Computed values

At the r2SCAN+rVV10 level, an F atom (bonded to Zn of the surface) of reacted NF3 (split into FN (on O) and 2 × F (on Zn)) on unfunctionalized (10-10) face of ZnO in the wurtzite structure (θ = 0.75 nm⁻²) (remark: other products may be lower) shows a r(F_ads–Zn_surf) of 1.86 Å and a vertical position with respect to the top non-H surface atom prior to adsorption of 1.6 Å.
According to r2SCAN+rVV10//rev-vdW-DF2, the reaction HI* → H* + I* on Si-terminated TaSi2(10-12) precovered with 6.5 I per nm² (1.53 nm² cell) (remark: not checked against measurements; the surface itself rearranges; an adsorbed state may be short-lived; the search may have missed a lower arrangement of the layer) has a ΔE_rxn (species adsorbed separately) of 0.17 eV.
At the PBEsol at r2SCAN's lattice level, a boron-for-magnesium substitution adjacent to a gallium-for-magnesium substitution in magnesium oxide in Fm-3m (defect charge +2, Cs point symmetry) shows a mean B–O distance (defect B to 3 O neighbours) of 1.413 Å.
At the PBEsol ΔSCF on r2SCAN+rVV10 geometries level, a Cl atom (in Cl3Si; bonded to Si) of the adsorbed product of the step SiCl3* → SiCl2* + Cl* (earlier: Si2Cl6 dissociates at its bond to SiCl3; SiCl3 = trichlorosilyl) on bare TiN(100) (coverage 0.86 per nm²) (remark: not checked against measurements; the program warned about the relaxation's electronic state; the product may have lower forms; a charge-transfer final state, so the main line may lie higher) shows a Cl 2p3/2 binding energy shift relative to Cl bonded to Si in gas-phase Si2Cl6 (work function of the adsorbate-free surface added) of -3.88 eV.
According to r2SCAN on HSE06 geometries, a rhenium-for-titanium substitution in rutile (titanium dioxide) (charge 0, spin 3/2, about D2h symmetry, nucleus: O with 3 Ti at 1.92 to 2.00 Å, 4.62 Å from the atom with the most spin, mean of 4 alike) has a spin-up minus spin-down electron count in the atom's Voronoi cell of 0.002 electrons.
According to CCSD(T)//ωB97X-D3(BJ), the gas-phase dissociative ionization e⁻ + WCl4Br → WCl3Br⁺ + Cl + 2 e⁻ (remark: not checked against measurements; some of this molecule's thresholds have a large triples correction) has a 0 K thermochemical threshold energy of 10.76 eV.
According to r2SCAN+rVV10, a single adatom of Hf at a step of type A (square microfacet) on Ru(0001) (remark: the slab's magnetism may be an artefact) has a total-energy difference, adatom at the base of the step minus adatom on the terrace of -1.252 eV.
According to r2SCAN on HSE06 geometries, an iron-for-gallium substitution adjacent to a sulfur-for-oxygen substitution in monoclinic gallium oxide (charge 0, spin 5/2, on the O site with 3 Ga at a mean 1.91 Å and the Ga site with 6 O at a mean 2.00 Å, about C1 symmetry, nucleus: Fe with 5 O at 1.94 to 2.15 Å and 1 S at 2.31 Å, part of the defect and with the most spin) (remark: transition-metal guests' couplings missed their lab check; the orbital term is left out, and may be large) has an isotropic component of the ⁵⁷Fe A tensor of -15.8 MHz and a ⁵⁷Fe dipolar hyperfine parameter A_dip (A∥ = A_iso + 2A_dip) of -0.39 MHz.
According to r2SCAN with semicore states, an O atom (bonded to 3 Ga at 1.88 to 2.07 Å) in amorphous In-Ga oxide (In:Ga = 1:5) (defect-free, quenched sample 3) (remark: such values missed their lab check; a learned potential made the glass) has a ¹⁷O quadrupolar coupling constant C_Q of 5.37 MHz.
At the r²SCAN level, a cadmium-for-silicon substitution in zirconium disilicide in Cmcm (most stable of the symmetry-inequivalent sites) (remark: not checked against measurements) shows a solution energy of Cd relative to bulk Cd and bulk Si of 0.72 eV.
At the r2SCAN+rVV10 level, a PbZr0.5Ti0.5O3(001) thin-film capacitor (polar tetragonal P4mm phase) with VN(001) electrodes at zero bias (short circuit) (17 cation planes thick, ending in (Zr,Ti)O2, ordered alloy, rock-salt VN strained to fit the film, abrupt single-domain model) (remark: this method missed its lab check; sensitive to spin; carriers spilled into the film in r2SCAN+rVV10, so barriers and fields reflect a pinned band edge, not the interface; includes any change in the interface's bonding) shows a ΔΦ_B for electrons (P away from electrode − P toward electrode) of 0.84 eV and an effective screening length of 0.048 Å.
At the PBE0-D3(BJ)/SMD//B3LYP-D4 level, the cleavage of the Si–O bond by aqueous F⁻ in the Si(GeH3)3-OH cluster model of SiGe (associative pathway, 3 additional explicit waters, etchant concentration 1 mol/L) (remark: this method missed its lab check; the change with temperature is unreliable) shows a log10 of the per-bond transition state theory rate in s⁻¹ at 80 °C in 1 M etchant of -1.9.
According to RPBE//r2SCAN+rVV10, Ge(111) bearing one H per top Ge atom, following adsorption of 0.8 HCl per nm² (lateral cell area of 1.25 nm²) (remark: a rebuilt layer, which a real surface needn't reach; r2SCAN+rVV10 missed its lab check on level shifts) has a modification-induced vacuum level shift, measured against the potential deep inside the slab of 0.50 eV.
According to r2SCAN+rVV10 with HSE06 band edges, a bismuth-for-arsenic substitution in Al2SbAs in P-4m2 (ordered alloy, at the chemical-potential limit that minimizes the defect formation energy, μ_Bi = 0 eV and μ_As = -1.22 eV referenced to the elements) (remark: not checked against measurements) has a formation energy (charge 0, Fermi level at VBM) of 0.03 eV and an E_form (E_F at midgap) of 0.03 eV.
According to harmonic transition-state theory on rev-vdW-DF2, the splitting of surface-bound SiH4 into adsorbed SiH3 and one hydrogen adatom on the silicon-terminated (112) face of tetragonal MoSi2 precovered with 6.5 iodine atoms per square nanometer (simulation cell of 1.24 nm² in the surface plane) (remark: this method missed its lab check on clean surfaces' barriers; the surface itself rearranges; the layer has a lower arrangement that the search missed) has a log10(k_f/s⁻¹) at 200 °C of -1.4, a log10(k_f/s⁻¹) at 300 °C of 0.7 and a log10(k_f/s⁻¹) at 400 °C of 2.3.
At the r2SCAN+rVV10 level, the band of the symmetric Pt-C stretch of CH3 bonded to Pt (one mode per cell) at the reacting site after the step Pt(MeCp)Me3 → C9H15Pt* + H* (Pt(MeCp)Me3 dissociates at a C-H bond of the ring's methyl) on clean (111) surface of iridium (lateral cell size 1.0 nm²) (remark: not checked against measurements; the product may have lower forms) shows a per-cell infrared absorption intensity for light polarized normal to the surface of 5.6 km/mol.